{"compound": "Pt2InZn", "space_group": "Pmmm", "method": "DFT-LDA", "remark": "without LO-TO splitting", "highest-frequency Γ mode without LO–TO splitting [cm^-1]": 207}
{"compound": "Ag2ZrCl6", "space_group": "R-3, rhombohedral", "method": "DFT (PBEsol)", "remark": "without LO-TO splitting", "highest-frequency Γ mode without LO–TO splitting [cm^-1]": 319}
{"compound": "Cd5Se4Te", "space_group": "R3m, rhombohedral", "method": "SevenNet-0 (machine-learned potential)", "remark": "without LO-TO splitting", "highest-frequency Γ mode without LO–TO splitting [cm^-1]": 176}
{"compound": "ZnTiGa2", "space_group": "P4/mmm, tetragonal", "method": "DFT (PBEsol)", "remark": "without LO-TO splitting", "highest-frequency Γ mode without LO–TO splitting [cm^-1]": 277}
{"compound": "BaMnWO6", "space_group": "P312", "system": "+2% uniaxial strain along [11-20]", "method": "r2SCAN meta-GGA", "remark": "without LO-TO splitting", "highest-frequency Γ mode without LO–TO splitting [cm^-1]": 796}
{"compound": "Ga2Al2PN3", "space_group": "Pmm2, orthorhombic", "method": "DFT (PBEsol)", "remark": "without LO-TO splitting", "highest-frequency Γ mode without LO–TO splitting [cm^-1]": 669}
{"compound": "Sn3Te2Se", "space_group": "R32, rhombohedral", "method": "HSE06 hybrid DFT", "remark": "without LO-TO splitting", "highest-frequency Γ mode without LO–TO splitting [cm^-1]": 99}
{"compound": "RbCsHg2As2", "space_group": "P-3m1, trigonal", "method": "SevenNet-l3i5 (machine-learned potential)", "remark": "without LO-TO splitting", "highest-frequency Γ mode without LO–TO splitting [cm^-1]": 129}
{"compound": "CsNa2Au3", "space_group": "P4/mmm, tetragonal", "method": "PET-OMat-S (machine-learned potential)", "remark": "without LO-TO splitting", "highest-frequency Γ mode without LO–TO splitting [cm^-1]": 178}
{"compound": "BaAg2Sn2", "space_group": "I4/mmm", "system": "+1.5% biaxial strain in the (100) plane", "method": "HSE06 hybrid DFT", "remark": "without LO-TO splitting", "highest-frequency Γ mode without LO–TO splitting [cm^-1]": 149}
{"compound": "TaGeSb", "space_group": "P4/nmm", "method": "DFT (PBEsol)", "remark": "without LO-TO splitting", "highest-frequency Γ mode without LO–TO splitting [cm^-1]": 237}
{"compound": "γ-gallium(II) selenide", "method": "HSE06+D3", "remark": "without LO-TO splitting", "highest-frequency Γ mode without LO–TO splitting [cm^-1]": 311, "lab value": "highest zone-centre phonon 307.4 cm⁻¹ (γ, single crystal, 298 K, A1 mode, Raman scattering)"}
{"compound": "NaCaLuH6", "space_group": "P-6, hexagonal", "system": "under 2.5 GPa", "method": "r2SCAN meta-GGA", "remark": "without LO-TO splitting", "highest-frequency Γ mode without LO–TO splitting [cm^-1]": 1302}
{"compound": "AlBAs2", "space_group": "P-4m2, tetragonal", "system": "-1% isotropic strain within the (100) plane", "method": "DFT (PBEsol)", "remark": "without LO-TO splitting", "highest-frequency Γ mode without LO–TO splitting [cm^-1]": 629}
{"compound": "SrMg2Pb2", "space_group": "I4/mmm, tetragonal", "method": "r2SCAN meta-GGA", "remark": "without LO-TO splitting", "highest-frequency Γ mode without LO–TO splitting [cm^-1]": 283}
{"compound": "Ag3Bi", "space_group": "Pmmn, orthorhombic", "system": "with the lattice vectors of Ag3Sb", "method": "DFT (PBEsol)", "remark": "without LO-TO splitting", "highest-frequency Γ mode without LO–TO splitting [cm^-1]": 154}
{"compound": "Ba2PtO4", "space_group": "Pbam", "method": "r2SCAN meta-GGA", "remark": "without LO-TO splitting", "highest-frequency Γ mode without LO–TO splitting [cm^-1]": 567}
{"compound": "ZrTaFe2", "space_group": "P4/mmm, tetragonal", "method": "HISS", "remark": "doubtful; without LO-TO splitting", "highest-frequency Γ mode without LO–TO splitting [cm^-1]": 207}
{"compound": "Ru2W3C2N3", "space_group": "P-6m2, hexagonal", "method": "DFT (PBEsol)", "remark": "without LO-TO splitting", "highest-frequency Γ mode without LO–TO splitting [cm^-1]": 631}
{"compound": "NbMo", "space_group": "Pm-3m, cubic", "method": "r2SCAN meta-GGA", "remark": "without LO-TO splitting", "highest-frequency Γ mode without LO–TO splitting [cm^-1]": 256}
{"compound": "KLi2As", "space_group": "R3m, rhombohedral", "method": "PET-OMat-S+D3(BJ) (machine-learned potential)", "remark": "without LO-TO splitting", "highest-frequency Γ mode without LO–TO splitting [cm^-1]": 454}
{"compound": "CaAuPdGe2", "space_group": "I-4m2, tetragonal", "method": "r2SCAN meta-GGA", "remark": "without LO-TO splitting", "highest-frequency Γ mode without LO–TO splitting [cm^-1]": 237}
{"compound": "ZrSe2I2", "space_group": "C2/m", "system": "+2% biaxial strain in the (001) plane, other dimensions held", "method": "rVV10", "remark": "without LO-TO splitting", "highest-frequency Γ mode without LO–TO splitting [cm^-1]": 291}
{"compound": "Hf4N", "space_group": "Pm-3m, cubic", "method": "r2SCAN meta-GGA", "remark": "without LO-TO splitting", "highest-frequency Γ mode without LO–TO splitting [cm^-1]": 480}
{"compound": "InGa3Te2S2", "space_group": "P3m1", "method": "r²SCAN+D3(BJ)", "remark": "without LO-TO splitting", "highest-frequency Γ mode without LO–TO splitting [cm^-1]": 303}
{"compound": "MgCaO2", "space_group": "R-3m, rhombohedral", "system": "-0.8% isotropic strain within the (0001) plane", "method": "r2SCAN meta-GGA", "remark": "without LO-TO splitting", "highest-frequency Γ mode without LO–TO splitting [cm^-1]": 536}
{"compound": "Rb3LaCl6", "space_group": "C2/m, monoclinic", "method": "DFT (PBEsol)", "remark": "without LO-TO splitting", "highest-frequency Γ mode without LO–TO splitting [cm^-1]": 250}
{"compound": "Pd7Al", "space_group": "Fm-3m", "method": "PET-OMat-S (machine-learned potential)", "remark": "without LO-TO splitting", "highest-frequency Γ mode without LO–TO splitting [cm^-1]": 231}
{"compound": "TaRu3", "space_group": "P63/mmc, hexagonal", "method": "MACE-MPA-0 (machine-learned potential)", "remark": "without LO-TO splitting", "highest-frequency Γ mode without LO–TO splitting [cm^-1]": 196}
{"compound": "tetraarsenic triselenide", "space_group": "R-3m, rhombohedral", "method": "vdW-DF-cx", "remark": "without LO-TO splitting", "highest-frequency Γ mode without LO–TO splitting [cm^-1]": 262}
{"compound": "Nb3Au", "space_group": "Pm-3n", "system": "+3% biaxial strain in the (111) plane", "method": "PET-OMat-S (machine-learned potential)", "remark": "without LO-TO splitting", "highest-frequency Γ mode without LO–TO splitting [cm^-1]": 246}
{"compound": "NaYSSe", "space_group": "R3m, rhombohedral", "method": "DFT (PBEsol)", "remark": "without LO-TO splitting", "highest-frequency Γ mode without LO–TO splitting [cm^-1]": 258}